First-principles data

When rhombohedral YAgAl4Ge2(11-20) surface [No. 166] (8.4 Å film) is calculated with r²SCAN, the electron work function is 4.23 eV.
When the (10-11) surface of Pd2AuBi4 [R-3m] (3.9 Å film) is calculated with DFT-LDA, the electron work function is 4.34 eV.
When a sheet of trigonal SiTe [No. 164] (4 layers) is calculated with DFT-LDA (remark: doubtful), the electron work function is 3.85 eV.
When tetragonal SrRuPF(100) surface [No. 129] (6.0 Å film) is calculated with r²SCAN+SOC, the electron work function is 3.52 eV.